Relaxed structures from a DFT study of these cases, among others:
- the reaction SnBr3* + F* + HBr(g) → SnBr4* + HF(g) at a top Sn atom (originally bonded to 6 F) on SnF4(001)
- the reaction SnBr4* → Sn vacancy + SnBr4(g) at a top Sn atom (originally bonded to 6 F) on SnF4(001)
- the reaction Sn* + 4 F* → Sn vacancy + SnF4(g) at a top Sn atom (originally bonded to 6 F) on SnF4(001)
- the reaction Sn* + 4 F* + 4 HBr(g) → Sn vacancy + SnBr4(g) + 4 HF(g) at a top Sn atom (originally bonded to 6 F) on SnF4(001)
- the etch reaction SnF4(s) + 4 HBr(g) → SnBr4(g) + 4 HF(g) of bulk SnF4 (I4/mmm)
- the reaction SnBr3* + F* + SiBr4(g) → SnBr4* + SiFBr3(g) at a top Sn atom (originally bonded to 6 F) on SnF4(001)
- the reaction Sn* + 4 F* + 4 SiBr4(g) → Sn vacancy + SnBr4(g) + 4 SiFBr3(g) at a top Sn atom (originally bonded to 6 F) on SnF4(001)
- a top Sn atom (originally bonded to 6 F) carrying 3 Br (the surface has 3 F fewer) on SnF4(001)

They can include metastable forms and reference structures, such as a clean host or a free molecule. Learned potentials proposed many of the starting structures, and made any amorphous part.

A slab (Br4F116Sn30), relaxed in r2SCAN+rVV10 with the first 40 atoms held:
150
Lattice="12.8433 0 0 0.0001 12.8432 0 0 0 30" pbc="T T F"
F 6.421 -0.001 6
F 2.568 1.284 6
F 11.558 2.568 6
F 7.705 3.852 6
F 3.853 5.136 6
F 0 6.421 6
F 8.99 7.705 6
F 5.137 8.99 6
F 1.284 10.274 6
F 10.274 11.558 6
Sn 6.421 -0.001 7.871
F 4.495 0.642 7.851
F 10.916 0.641 7.852
Sn 2.568 1.284 7.872
F 0.641 1.926 7.852
F 7.064 1.926 7.851
Sn 11.558 2.568 7.872
F 3.21 3.21 7.852
F 9.632 3.211 7.852
Sn 7.705 3.852 7.872
F 5.779 4.495 7.852
F 12.201 4.494 7.852
Sn 3.852 5.137 7.872
F 1.926 5.779 7.852
F 8.348 5.779 7.852
Sn -0.001 6.421 7.871
F 4.495 7.063 7.851
F 10.916 7.063 7.852
Sn 8.99 7.705 7.872
F 0.642 8.347 7.852
F 7.063 8.348 7.852
Sn 5.137 8.989 7.872
F 3.21 9.632 7.852
F 9.633 9.632 7.852
Sn 1.284 10.274 7.872
F 5.779 10.916 7.852
F 12.201 10.916 7.852
Sn 10.274 11.558 7.872
F 1.927 12.2 7.852
F 8.348 12.2 7.852
F 7.686 10.301 9.738
F 0.002 0.001 9.814
F 2.576 1.275 9.762
F 8.979 1.266 9.813
F 5.143 2.58 9.835
F 11.554 2.566 9.761
F 1.282 3.849 9.823
F 7.706 3.844 9.761
F 3.848 5.143 9.762
F 10.274 5.142 9.822
F 0.005 6.422 9.761
F 6.404 6.392 9.815
F 2.583 7.728 9.835
F 8.979 7.711 9.761
F 5.14 8.998 9.761
F 11.591 8.979 9.794
F 1.297 10.277 9.762
F 3.871 11.536 9.849
F 10.264 11.561 9.762
F 6.421 12.837 9.76
F 7.016 8.348 11.631
F 9.649 9.631 11.6
Sn 7.72 10.251 11.622
Sn 0.002 0 11.704
F 4.554 0.632 11.708
F 10.912 0.634 11.692
Sn 8.992 1.284 11.702
F 0.649 1.925 11.713
F 7.054 1.895 11.738
Sn 5.133 2.575 11.726
F 3.206 3.205 11.706
F 9.613 3.214 11.692
Sn 1.283 3.855 11.714
F 5.784 4.493 11.731
F 12.199 4.497 11.707
Sn 10.273 5.136 11.713
F 1.928 5.782 11.705
F 8.346 5.778 11.708
Sn 6.422 6.414 11.706
F 4.502 7.088 11.745
F 10.899 7.068 11.704
Sn 2.569 7.708 11.724
F 0.651 8.362 11.707
Sn 11.567 8.987 11.685
F 12.209 10.915 11.701
Sn 3.859 11.564 11.738
F 1.927 12.193 11.712
F 8.281 12.207 11.744
F 3.272 9.623 11.787
F 5.806 10.928 11.787
F 7.814 10.075 13.49
F 12.842 0.001 13.59
F 8.973 1.309 13.588
F 5.159 2.54 13.612
F 11.522 2.557 13.644
F 1.271 3.867 13.6
F 10.262 5.126 13.6
F 6.409 6.472 13.591
F 2.56 7.704 13.609
F 11.518 9 13.57
F 10.206 11.6 13.618
F 3.872 11.681 13.615
F 2.646 1.322 13.688
F 7.683 3.865 13.74
F 3.839 5.076 13.667
F 12.813 6.459 13.661
F 8.892 7.663 13.736
F 1.308 10.228 13.72
F 5.221 9.568 14.332
Br 7.494 12.03 15.334
F 4.497 7.103 15.403
F 0.65 1.895 15.482
Sn 11.572 2.557 15.535
F 12.204 4.486 15.543
F 1.896 5.843 15.544
F 9.679 9.605 15.53
F 12.104 11.014 15.483
Sn 10.121 11.597 15.516
F 2.006 12.155 15.515
F 10.807 0.668 15.585
Sn 2.627 1.267 15.578
F 9.633 3.232 15.608
Sn 7.696 3.891 15.631
F 5.763 4.567 15.648
Sn 3.826 5.183 15.555
F 8.265 5.83 15.649
Sn 12.785 6.436 15.553
F 10.84 7.008 15.572
Sn 8.922 7.74 15.624
F 0.459 8.4 15.639
Sn 1.169 10.308 15.605
F 4.575 0.705 15.747
F 3.166 3.241 15.668
F 6.92 2.043 15.78
F 7.01 8.436 15.902
F 3.002 9.412 15.885
Sn 5.005 8.964 16.105
Sn 6.24 0.651 17.214
F 2.312 1.144 17.424
F 11.612 2.546 17.408
F 3.786 5.284 17.426
F 12.81 6.384 17.425
F 10.24 11.488 17.387
F 7.779 3.942 17.509
F 9.069 7.752 17.494
F 1.053 10.441 17.472
Br 5.029 11.118 17.72
F 4.892 8.129 17.791
Br 4.926 2.279 18.484
Br 8.209 0.567 18.684

A slab (Br4F116Sn30), relaxed in r2SCAN+rVV10 with the first 40 atoms held:
150
Lattice="12.8433 0 0 0.0001 12.8432 0 0 0 30" pbc="T T F"
F 6.421 -0.001 6
F 2.568 1.284 6
F 11.558 2.568 6
F 7.705 3.852 6
F 3.853 5.136 6
F 0 6.421 6
F 8.99 7.705 6
F 5.137 8.99 6
F 1.284 10.274 6
F 10.274 11.558 6
Sn 6.421 -0.001 7.871
F 4.495 0.642 7.851
F 10.916 0.641 7.852
Sn 2.568 1.284 7.872
F 0.641 1.926 7.852
F 7.064 1.926 7.851
Sn 11.558 2.568 7.872
F 3.21 3.21 7.852
F 9.632 3.211 7.852
Sn 7.705 3.852 7.872
F 5.779 4.495 7.852
F 12.201 4.494 7.852
Sn 3.852 5.137 7.872
F 1.926 5.779 7.852
F 8.348 5.779 7.852
Sn -0.001 6.421 7.871
F 4.495 7.063 7.851
F 10.916 7.063 7.852
Sn 8.99 7.705 7.872
F 0.642 8.347 7.852
F 7.063 8.348 7.852
Sn 5.137 8.989 7.872
F 3.21 9.632 7.852
F 9.633 9.632 7.852
Sn 1.284 10.274 7.872
F 5.779 10.916 7.852
F 12.201 10.916 7.852
Sn 10.274 11.558 7.872
F 1.927 12.2 7.852
F 8.348 12.2 7.852
F 7.689 10.314 9.719
F 12.822 0 9.829
F 2.57 1.276 9.762
F 5.139 2.562 9.837
F 11.549 2.56 9.762
F 7.706 3.84 9.762
F 1.276 3.852 9.818
F 3.846 5.137 9.762
F 10.276 5.141 9.824
F 0.003 6.423 9.761
F 6.399 6.376 9.797
F 2.582 7.72 9.821
F 8.984 7.72 9.76
F 5.141 8.996 9.76
F 11.606 8.989 9.799
F 1.297 10.281 9.763
F 10.268 11.562 9.761
F 6.425 12.836 9.761
F 8.985 1.254 9.861
F 3.88 11.546 9.853
F 7.025 8.335 11.581
F 9.67 9.662 11.587
Sn 7.727 10.237 11.6
Sn 0.005 0.006 11.718
F 4.543 0.624 11.745
F 0.614 1.941 11.704
Sn 5.128 2.568 11.728
F 3.196 3.191 11.697
F 9.625 3.214 11.698
Sn 1.28 3.857 11.708
F 5.784 4.486 11.719
F 12.195 4.498 11.715
Sn 10.272 5.138 11.716
F 1.917 5.784 11.693
F 8.354 5.799 11.696
Sn 6.421 6.407 11.688
F 4.502 7.078 11.739
F 10.897 7.072 11.697
Sn 2.572 7.704 11.71
F 0.656 8.37 11.704
Sn 11.573 8.985 11.69
Sn 3.857 11.553 11.742
F 1.929 12.203 11.692
F 10.896 0.587 11.77
Sn 8.989 1.283 11.751
F 7.043 1.879 11.752
F 3.284 9.61 11.752
F 5.812 10.925 11.776
F 12.188 10.928 11.751
F 8.326 12.182 11.784
F 7.844 9.989 13.457
F 0.027 0.035 13.603
F 8.958 1.377 13.631
F 5.14 2.556 13.613
F 1.253 3.887 13.595
F 3.826 5.06 13.621
F 10.255 5.144 13.604
F 6.448 6.489 13.571
F 2.542 7.693 13.594
F 11.502 9.016 13.574
F 3.809 11.642 13.621
F 2.535 1.36 13.672
F 11.497 2.55 13.71
F 7.681 3.929 13.701
F 12.778 6.493 13.661
F 1.394 10.247 13.669
F 9.007 7.74 13.804
F 5.179 9.389 14.17
F 9.914 11.755 14.187
Br 6.813 12.059 14.665
F 4.5 7.075 15.299
F 12.193 10.948 15.304
F 12.141 4.563 15.533
Sn 3.811 5.196 15.511
F 1.888 5.849 15.504
F 1.951 12.227 15.54
Sn 2.502 1.348 15.564
F 0.619 2.073 15.58
Sn 11.519 2.637 15.599
F 9.578 3.216 15.608
F 3.148 3.278 15.644
Sn 7.677 3.958 15.593
F 5.744 4.575 15.611
F 8.297 5.877 15.611
Sn 12.801 6.479 15.553
F 0.514 8.421 15.608
Sn 1.247 10.316 15.554
F 4.43 0.834 15.681
F 6.965 2.09 15.701
F 10.882 7.121 15.666
Sn 8.957 7.797 15.688
F 11.154 0.654 15.81
F 7.048 8.49 15.845
F 3.046 9.397 15.81
F 9.584 9.72 15.873
Sn 5.038 8.927 16
Sn 10.384 11.607 16.015
Sn 6.217 0.398 16.688
F 2.393 1.274 17.441
F 3.789 5.277 17.384
F 0.033 6.411 17.424
F 1.157 10.442 17.424
F 11.515 2.748 17.472
F 7.748 4.004 17.473
F 8.993 7.673 17.561
Br 5.09 10.978 17.649
F 4.943 8.014 17.655
F 11.197 11.186 17.67
Br 8.678 12.727 17.678
Br 5.571 1.671 18.654

A slab (Br4F116Sn30), relaxed in r2SCAN+rVV10 with the first 40 atoms held:
150
Lattice="12.8433 0 0 0.0001 12.8432 0 0 0 30" pbc="T T F"
F 6.421 -0.001 6
F 2.568 1.284 6
F 11.558 2.568 6
F 7.705 3.852 6
F 3.853 5.136 6
F 0 6.421 6
F 8.99 7.705 6
F 5.137 8.99 6
F 1.284 10.274 6
F 10.274 11.558 6
Sn 6.421 -0.001 7.871
F 4.495 0.642 7.851
F 10.916 0.641 7.852
Sn 2.568 1.284 7.872
F 0.641 1.926 7.852
F 7.064 1.926 7.851
Sn 11.558 2.568 7.872
F 3.21 3.21 7.852
F 9.632 3.211 7.852
Sn 7.705 3.852 7.872
F 5.779 4.495 7.852
F 12.201 4.494 7.852
Sn 3.852 5.137 7.872
F 1.926 5.779 7.852
F 8.348 5.779 7.852
Sn -0.001 6.421 7.871
F 4.495 7.063 7.851
F 10.916 7.063 7.852
Sn 8.99 7.705 7.872
F 0.642 8.347 7.852
F 7.063 8.348 7.852
Sn 5.137 8.989 7.872
F 3.21 9.632 7.852
F 9.633 9.632 7.852
Sn 1.284 10.274 7.872
F 5.779 10.916 7.852
F 12.201 10.916 7.852
Sn 10.274 11.558 7.872
F 1.927 12.2 7.852
F 8.348 12.2 7.852
F 6.422 0.003 9.759
F 12.834 0.009 9.836
F 2.575 1.283 9.763
F 5.138 2.549 9.843
F 11.559 2.569 9.762
F 1.29 3.842 9.818
F 7.706 3.847 9.762
F 3.86 5.125 9.76
F 10.264 5.135 9.818
F 6.448 6.408 9.78
F 12.836 6.417 9.761
F 2.543 7.682 9.762
F 8.995 7.707 9.762
F 5.141 8.993 9.762
F 11.537 9.002 9.834
F 1.272 10.281 9.761
F 7.73 10.288 9.833
F 3.842 11.589 9.755
F 10.27 11.566 9.761
F 8.989 1.278 9.882
F 4.487 7.032 11.617
F 3.175 9.625 11.586
F 5.781 10.971 11.649
Sn 3.834 11.549 11.642
Sn 12.838 0.001 11.726
F 10.905 0.615 11.748
F 0.658 1.92 11.73
Sn 5.138 2.563 11.732
F 3.221 3.214 11.717
F 9.641 3.217 11.735
Sn 1.29 3.846 11.708
F 5.808 4.487 11.71
F 12.209 4.49 11.706
Sn 10.282 5.139 11.707
F 1.94 5.774 11.693
F 8.345 5.771 11.744
Sn 6.422 6.417 11.668
F 10.906 7.074 11.697
Sn 2.561 7.697 11.653
F 0.638 8.34 11.693
F 7.098 8.339 11.665
Sn 11.552 8.996 11.723
Sn 7.697 10.279 11.724
F 12.174 10.924 11.724
F 1.928 12.213 11.696
F 4.546 0.606 11.762
Sn 8.995 1.29 11.772
F 7.052 1.888 11.754
F 9.636 9.707 11.765
F 8.296 12.216 11.792
F 5.122 8.987 13.36
F 2.659 7.718 13.545
F 3.844 11.385 13.526
F 5.168 2.588 13.617
F 1.331 3.883 13.592
F 10.322 5.17 13.591
F 0.055 6.471 13.633
F 6.367 6.482 13.558
F 9.022 7.852 13.617
F 11.559 8.995 13.61
F 1.254 10.243 13.619
F 7.511 10.307 13.614
F 12.842 12.807 13.608
F 2.699 1.238 13.688
F 8.962 1.297 13.656
F 11.59 2.502 13.679
F 3.935 5.184 13.715
F 7.752 3.771 13.751
F 10.097 11.649 13.877
Sn 5.087 8.939 15.232
F 8.414 5.846 15.342
F 0.829 1.901 15.45
F 12.289 4.51 15.446
F 6.984 8.26 15.436
Sn 0.04 6.423 15.524
Sn 9.002 7.763 15.507
F 3.175 9.524 15.467
Sn 1.216 10.29 15.51
F 1.86 12.182 15.535
Sn 2.801 1.174 15.599
Sn 11.761 2.547 15.566
F 3.302 3.184 15.615
F 9.836 3.29 15.65
Sn 7.874 3.903 15.636
F 5.882 4.522 15.634
Sn 3.926 5.084 15.599
F 2.002 5.802 15.575
F 10.943 7.125 15.571
F 0.658 8.342 15.558
F 12.127 10.883 15.555
Br 5.079 0.073 15.711
F 11.062 0.652 15.745
F 4.52 7.109 15.713
F 9.488 9.716 15.656
Sn 10.187 11.649 15.769
F 7.392 2.003 16.004
F 8.39 12.452 16.117
F 5.483 9.991 16.721
F 11.981 2.714 17.421
F 0.016 6.385 17.395
F 8.87 7.675 17.372
F 1.332 10.236 17.38
F 2.477 1.279 17.454
F 7.949 4.318 17.466
F 3.903 5.162 17.47
F 10.488 11.399 17.604
Sn 7.292 0.786 17.802
Br 9.446 1.592 18.611
Br 5.544 2.293 18.66
Br 6.958 11.438 18.835
